| compound | space group | case | theory | remark | result | measured |
|---|---|---|---|---|---|---|
| CuRhZrSi₂(100) surface | I-4m2 | 7.5 Å film | r2SCAN | - | N(E) within ~0.2 eV of E_F 0.653 states/eV per atom | - |
| α-quartz germania | P3₂21 | - | HSEsol | - | calculated energy gap 5.34 eV | band gap 6.6 eV (hexagonal, quartz type) |
| GaZnAu₂Sr | I-4m2 | neutral point defect Ga_Au, 25-atom cell | r2SCAN | - | mean radial displacement of the defect's first coordination shell (positive outward) -0.108 Å; greatest distance moved by any host atom 0.149 Å | - |
| Cs2MnF2Cl4 | I4/mmm | (100) surface, 6.9 Å film | HISS | - | E_vac − E_CBM 5.51 eV | - |
| Pb₂SrTe₃(11-20) surface | P-3m1 | 4.6 Å film | HLE16 | - | E_vac − E_CBM 3.35 eV | - |
| SbP₅(001) surface | P2₁/m | 16.3 Å film | SG4 | - | work function φ 4.66 eV | - |
| indium(III) arsenide (InAs) | - | neutral point defect V_In, 32-atom cell, As-rich | PBEsol | doubtful | E_f 2.49 eV | - |
| AlCoTa₄ | P4/mcc | - | PBEsol | - | min. optical phonon freq. at Γ (imag. as negative) 61.10 1/cm | - |
| Ca4Ir | I41/amd | (001) surface, 4.0 Å film | PBEsol | - | calculated energy gap 0.00 eV | - |
| CuIrLaCa(110) surface | Amm2 | 8.6 Å film | BEEF-vdW | doubtful: it includes the strain energy of another functional's geometry | surface energy 0.83 J m⁻² | - |
| InGa3P2Sb2 | R3m | neutral Ga-on-P antisite (site 2 of 2), 32-atom cell, from the pure elements | PBEsol | - | E_f 1.37 eV | - |
| perovskite gadolinium indate | - | - | PBEsol | - | lattice parameter a 5.844 Å; b 8.116 Å; cell parameter along the c axis 5.517 Å; mass density 8.125 g/cm^3; mean nearest-neighbour (NN) spacing 2.172 Å; minimum atomic pair distance r_min 2.138 Å | - |